Calculated properties

Crystal	Symmetry	System	Functional	Volume per atom [A^3/atom]
antifluorite Mg2Ge	Fm-3m	+2% biaxial strain in the (111) plane	PBEsol	22
Si2GeC3	No. 8	-1.6% biaxial strain in the (100) plane	PBEsol	11